Simulation summary

the gas-phase reaction AsH2Cl → AsH + HCl; transition-state theory on ωB97M-V//PBE0-D3(BJ) (remark: not checked against measurements; spin-contaminated; the products need a change of spin); base-10 logarithm of the high-pressure limiting rate constant (in s⁻¹) at 200 °C -11.6; base-10 logarithm of the high-pressure limiting rate constant (in s⁻¹) at 300 °C -7.1; base-10 logarithm of the high-pressure limiting rate constant (in s⁻¹) at 400 °C -3.9
the gas-phase reaction BMe2(NHiPr) → BMe2(NH2) + propene; transition-state theory on ωB97M-V//PBE0-D3(BJ) (remark: not checked against measurements); base-10 logarithm of the high-pressure limiting rate constant (in s⁻¹) at 200 °C -24.9; base-10 logarithm of the high-pressure limiting rate constant (in s⁻¹) at 300 °C -18.1; base-10 logarithm of the high-pressure limiting rate constant (in s⁻¹) at 400 °C -13.3